We ran DFT-PBEsol on orthorhombic MoAg (Cmmm, orthorhombic) and found that its density of electronic states g(E) within roughly 0.2 eV on either side of the Fermi level is 0.717 states/eV per atom and its average vF is 5.445 10⁵ m/s.